HSE06 predicts that La replacing Y in PtRh$_2$YB in P2/m, #10 (on 1 of 6 sublattice sites) has a substitutional energy of 0.62 eV.
LDA predicts that substitutional Pb in Bi-I (on 1 of 32 sublattice sites) (remark: doubtful) has a substitutional energy of 0.25 eV.
optB88-vdW gives Lu replacing In in rock-salt InTe (on 1 of 16 sublattice sites) a substitutional energy of -2.16 eV.
r²SCAN+D3(BJ) predicts that As replacing Se (next to 1 Cd and 3 Mg) in ZnCdMgSe$_3$ in P3m1, #156 (on 1 of 12 sublattice sites) has a substitutional energy of 2.87 eV.
WC gives Li replacing Al in CsCl-type AlRh (on 1 of 16 sublattice sites) (remark: doubtful: it includes the strain energy of another functional's geometry) a substitutional energy of 0.58 eV.
mBEEF gives Al replacing In (site 4 of 6) in In$_2$PSb in Pm, #6 (on 1 of 12 sublattice sites) (remark: doubtful: it includes the strain energy of another functional's geometry) a substitutional energy of -0.51 eV.
r2SCAN gives Sn replacing As (site 2 of 5) in Al$_3$In$_4$P$_2$As$_5$ in P1, #1 (on 1 of 10 sublattice sites) (remark: doubtful) a substitutional energy of 1.91 eV.
PBEsol predicts that In substituting for Sn (site 3 of 3) in BaSn3S4 in Pm (1 in 12) has a substitutional energy of 0.53 eV.
PBEsol gives Nb replacing Zr in Al$_3$PdZr$_2$ in R$\bar{3}$m, #166 (on 1 of 8 sublattice sites) a substitutional energy of 0.53 eV.
PBEsol gives Au replacing Co (next to 10 Co and 2 Cu) in CuCo$_6$ in C2/m, #12 (on 1 of 30 sublattice sites) a substitutional energy of 0.68 eV.
HSE06+D3(BJ) predicts that Br replacing S (site 4 of 4) in Pt$_3$TaS$_4$Se$_4$ in P3m1, #156 (on 1 of 12 sublattice sites) has a substitutional energy of -0.03 eV.
TM gives Hf replacing Zr (11-fold site) in Bi$_2$Zr$_6$As in P31m, #157 (on 1 of 18 sublattice sites) (remark: doubtful: it includes the strain energy of another functional's geometry) a substitutional energy of 0.46 eV.